Simulation summary

Crystal, System, Method, Remark, "ΔEa,app (covered − clean), with gas-phase reference states [eV]"
reaction N2H4* → NH2NH* + H* on Ru(0001) precovered with 1.3 COD per nm², "1.59 nm² cell, cod: 1,5-cyclooctadiene", r2SCAN+rVV10//rev-vdW-DF2, the same calculation in rev-vdW-DF2 missed its lab check on clean surfaces' barriers; the clean surface's cell may differ in width, 0.38
elementary step AlH3(N(CH3)3)(ads) → AlH3(ads) + N(CH3)3(ads) on Ir(111) bearing a Cl precoverage of 6.8 nm⁻², 1.03 nm² cell, r2SCAN+rVV10//rev-vdW-DF2, "the same calculation in rev-vdW-DF2 missed its lab check on clean surfaces' barriers; only an estimate, as no saddle converged; the clean surface's value is doubtful", 0.10